DFT results

compound; symmetry; system; functional; remark; result
zinc blende Al0.75Sc0.25N with Hf on 12.5% of the cation sites and compensating vacancies on 4.17% of the cation sites; -; stress-free, one quasi-random Al28Sc12Hf6N48 cell; r2SCAN+rVV10; -; "effective number of nearest neighbors of N 3.7; average bond distance of N to its bonded neighbors 1.958 Å"
diamond cubic silicon; Fd-3m, cubic; point defect As_Si, 1E20 defects/cc, defect charge +1, free-carrier scattering off; r2SCAN + T-matrix and Boltzmann transport; this method missed its lab check on dopants that give free carriers; "average phonon-defect scattering rate at 1 THz due to the mass difference only 0.080 ns⁻¹; average phonon-defect scattering rate at 1.5 THz due to the mass difference only 0.49 ns⁻¹; average phonon-defect scattering rate at 2 THz due to the mass difference only 2.1 ns⁻¹; average phonon-defect scattering rate at 3 THz due to the mass difference only 42 ns⁻¹; average phonon-defect scattering rate at 4 THz due to the mass difference only 84 ns⁻¹; average phonon-defect scattering rate at 6 THz due to the mass difference only 40 ns⁻¹"
a-InGaZnO4 obtained at a quenching rate of 3 K ps⁻¹; -; "Ga atom (bonded to 4 O; to 5 O without the defect; 3.88 Å from the defect) at an O vacancy holding two H (charge +2; as one H on metal and a hydroxyl; the missing O was bonded to 2 In and 1 Ga; nearest metals Ga at 1.9 Å, In at 2.0 Å, In at 2.3 Å, Ga at 3.3 Å and Zn at 3.6 Å)"; HSE06 on r2SCAN geometries; "such values missed their lab check; a learned potential made the glass"; nuclear quadrupole coupling constant C_Q of ⁷¹Ga 18.1 MHz
AlN (aluminum nitride); P63mc, hexagonal; ordered alloy formed by replacing 1 out of every 6 Al atoms with Sc, wurtzite-type, modeled with an uncharged Al5ScN6 cell in space group P31m; r2SCAN meta-GGA; -; "average lattice parameter a referred to the host unit cell 3.182 Å; mean c lattice constant per host cell 4.998 Å; volume change per Sc atom relative to the pure host 6.9 Å³"